First-principles data

4H-SiC (space group P6<sub>3</sub>mc), Ti–F defect pair (Ti<sub>Si</sub>–F<sub>C</sub>), 4H host, complex of charge +1 spanning the C site (4 Si atoms 1.88–1.90 Å away) and the Si site (4 C atoms 1.88–1.89 Å away) by r2SCAN => mean QTAIM charge q(Si) of 3 atoms 3.6 Å from the centre of the defect 2.74 e, mean QTAIM charge q(C) of 2 atoms 3.7 Å from the centre of the defect -2.74 e, mean QTAIM charge q(Si) of 2 atoms 4.9 Å from the centre of the defect 2.71 e
Si(111) with a full monolayer of Cl, one bound to each top Si atom, surface Si atom (bonded to 3 Si, and to F of the adsorbate; 1.3 Å below the adsorbate-free surface's top heavy atom) beside reacted F2 (split into 2 × F (on Si)), surface coverage 0.87 nm⁻² by r2SCAN on r2SCAN+rVV10 geometries (remark: other products may be lower) => initial-state Bader charge of Si (no core hole) 1.01 e, Bader charge on Si in the core-hole state, including the charge of the hole -0.15 e
α-cristobalite-type SiO<sub>2</sub>(101) with a surface NH<sub>2</sub> concentration of 4.9 × 10¹⁸ m⁻², Si atom (in Cl5Si2; bonded to 3 Cl and Si) of the adsorbed product of the step N-H* + Si2Cl6 → N-Si(SiCl3)Cl2* + HCl (SiCl3 = trichlorosilyl), surface coverage 0.61 nm⁻² by r2SCAN on r2SCAN+rVV10 geometries (remark: one of several forms of this termination; the surface is metastable, as it has a lower form; the product may have lower forms) => initial-state Bader charge of Si (no core hole) 2.01 e, Bader charge on Si in the core-hole state, including the charge of the hole 1.36 e, extra electrons in the adsorbate's Bader volumes with the core hole relative to the ground state (overestimate of charge transfer) 0.13
beta-Si<sub>3</sub>N<sub>4</sub>, Rh interstitial (Rh<sub>i</sub>), charge state -3 by r2SCAN (remark: metastable, as the same atoms form a lower defect) => Bader atomic charge at a single Si site (distance to defect centre: 2.3 Å) 2.88 e, mean QTAIM charge q(Si) of 2 atoms 2.4 Å from the centre of the defect 2.67 e, Bader atomic charge at a single Si site (distance to defect centre: 2.5 Å) 2.99 e, Bader atomic charge at a single N site (distance to defect centre: 2.6 Å) -2.29 e, Bader atomic charge at a single N site (distance to defect centre: 2.7 Å) -2.31 e, mean QTAIM charge q(N) of 3 atoms 2.8 Å from the centre of the defect -2.29 e